Simulation summary

[PET-OMat-S (machine-learned potential)] Pd2La in P6/mmm, No. 191, (0001)-plane biaxial strain: +2%: elastic strain energy = 8.096 meV per atom, average of the two in-plane principal stresses (tension taken as positive) = 2.842 GPa
[LDA] AlGaAsSb in R3m, No. 160, under uniaxial strain of +1% in the [0001] direction: elastic strain energy = 0.823 meV per atom, tension-positive uniaxial stress = 1.195 GPa
[GFN1-xTB (tight binding)] α-Sn in Fd-3m, -1.6% uniaxial strain along [001]: elastic strain energy = 0.921 meV per atom, tension-positive uniaxial stress = -0.527 GPa
[PBE] sphalerite-type CdTe, under uniaxial strain of +1% in the [111] direction: elastic strain energy = 0.532 meV per atom, tension-positive uniaxial stress = 0.461 GPa
[PBEsol] Al3GaN4 in P3m1, No. 156, under uniaxial strain of -0.8% in the [0001] direction: elastic strain energy = 0.723 meV per atom, tension-positive uniaxial stress = -2.593 GPa
[SevenNet-0 (machine-learned potential)] BiSbTe3, two-dimensional (2D) nanosheet, +1.5% in-plane biaxial strain: elastic strain energy = 1.901 meV per atom, average in-plane stress (tensile positive) = 0.589 N/m
[PBE] beta-PbO2 in P42/mnm, -3% uniaxial strain along [001]: elastic strain energy = 6.994 meV per atom, tension-positive uniaxial stress = -5.063 GPa
[PBE] Cd2Zn2SeTe3 in R3m, No. 160, biaxially strained by -3.6% in the (0001) plane, cell otherwise fixed: elastic strain energy = 27.43 meV per atom, average of the two in-plane principal stresses (tension taken as positive) = -4.069 GPa
[PBE] Al2In3As2Sb3 in Imm2, No. 44, +3% [010]/[100] shear strain: elastic strain energy = 1.497 meV per atom, shear stress = 0.518 GPa
[rigid-ion Morse (force field)] high-temperature clinoenstatite (MgSiO3) in C2/c, No. 15, under uniaxial strain of -0.5% in the [100] direction: elastic strain energy = 0.113 meV per atom, tension-positive uniaxial stress = -0.693 GPa
[PBE] Nb2Hg2O7 pyrochlore, biaxially strained by +1% in the (001) plane, cell otherwise fixed (remark: doubtful: it includes the strain energy of another functional's geometry): elastic strain energy = -7.489 meV per atom
[LDA+U] SnTiBa2O6 in P4/mmm, No. 123, under uniaxial strain of -1.2% in the [001] direction: elastic strain energy = 1.634 meV per atom, tension-positive uniaxial stress = -3.478 GPa
[PET-OMat-S (machine-learned potential)] HfGeO4 in I4_1/a, No. 88, ε = -1.5% along [100], all other strain components zero: elastic strain energy = 3.150 meV per atom, tension-positive uniaxial stress = -6.383 GPa
[CHGNet 0.3.0 (machine-learned potential)] YBaCuFeO5 in P4mm, -1.2% biaxial strain in the (001) plane: elastic strain energy = 3.055 meV per atom, average of the two in-plane principal stresses (tension taken as positive) = -2.995 GPa
[PBE] Ge2Si3C5 in P3m1, +1.5% biaxial strain in the (0001) plane: elastic strain energy = 7.678 meV per atom, average of the two in-plane principal stresses (tension taken as positive) = 7.261 GPa
[SevenNet-0 (machine-learned potential)] Cu7Ag2NiPt2 in Pmmm, No. 47, biaxially strained by -3.6% in the (001) plane, cell otherwise fixed: elastic strain energy = 39.78 meV per atom, average of the two in-plane principal stresses (tension taken as positive) = -15.01 GPa
[PET-MAD-S 1.6 (machine-learned potential)] Pd2SiGe in P2_1, No. 4, under uniaxial strain of -1% in the [010] direction: elastic strain energy = 0.601 meV per atom, tension-positive uniaxial stress = -1.110 GPa
[MACE-MPA-0 (machine-learned potential)] ZrGeSi4N8 in Pm, No. 6, (001)-plane biaxial strain: -2.4%: elastic strain energy = 13.33 meV per atom, average of the two in-plane principal stresses (tension taken as positive) = -7.747 GPa
[rev-vdW-DF2] MoSeTe in P-6m2, No. 187, biaxially strained by -3% in the (0001) plane, cell otherwise fixed (remark: doubtful): elastic strain energy = 26.41 meV per atom
[SevenNet-0 (machine-learned potential)] GeSi9 in R3m, No. 160, under uniaxial strain of +2% in the [1-100] direction: elastic strain energy = 3.024 meV per atom, tension-positive uniaxial stress = 2.322 GPa
[SevenNet-0 (machine-learned potential)] Hg4Cd4S7Se in Pm, No. 6, (001)-plane biaxial strain: -0.5%: elastic strain energy = 0.265 meV per atom, average of the two in-plane principal stresses (tension taken as positive) = -0.311 GPa
[PBEsol] zinc-blende AlP in F-43m, +1% biaxial strain in the (110) plane: elastic strain energy = 2.157 meV per atom, average of the two in-plane principal stresses (tension taken as positive) = 1.726 GPa
[r²SCAN+D3(BJ)] TiZrSe4 in P2/m, No. 10, (100)-plane biaxial strain: -1.5%: elastic strain energy = 5.083 meV per atom, average of the two in-plane principal stresses (tension taken as positive) = -2.148 GPa
[PET-OMat-S (machine-learned potential)] WTaTe4, two-dimensional (2D) nanosheet, -2% in-plane biaxial strain: elastic strain energy = 7.867 meV per atom, average in-plane stress (tensile positive) = -1.810 N/m
[MACE-MPA-0 (machine-learned potential)] Al4GaIn2P7 in Imm2, No. 44, (001)-plane biaxial strain: +1%: elastic strain energy = 1.550 meV per atom, average of the two in-plane principal stresses (tension taken as positive) = 1.101 GPa
[PET-MAD-S 1.6 (machine-learned potential)] beta-AlCo, under uniaxial strain of +0.75% in the [001] direction: elastic strain energy = 0.506 meV per atom, tension-positive uniaxial stress = 1.992 GPa
[GFN1-xTB (tight binding)] alpha-Ga2O3 in R-3c, No. 167, under uniaxial strain of -1.2% in the [0001] direction: elastic strain energy = 0.874 meV per atom, tension-positive uniaxial stress = -2.216 GPa
[PBE] Nb2SrBaO6 in P4/mmm, No. 123, (100)-plane biaxial strain: +3% (remark: doubtful): elastic strain energy = 26.41 meV per atom
[PBEsol] 6H-SiC in P63mc, +2.4% biaxial strain in the (11-20) plane, other dimensions held (remark: doubtful): elastic strain energy = 20.43 meV per atom
[PET-OMat-S (machine-learned potential)] InAg3 in P-3m1, No. 164, (0001)-plane biaxial strain: -1.2%: elastic strain energy = 2.756 meV per atom, average of the two in-plane principal stresses (tension taken as positive) = -1.830 GPa
[PET-OMat-S (machine-learned potential)] Zr3Te2S in R32, No. 155, (0001)-plane biaxial strain: +0.8%: elastic strain energy = 1.363 meV per atom, average of the two in-plane principal stresses (tension taken as positive) = 1.188 GPa
[PBE] θ-Al2O3 in C2/m, +4.5% uniaxial strain along [010], other dimensions held: elastic strain energy = 21.17 meV per atom, tension-positive uniaxial stress = 15.26 GPa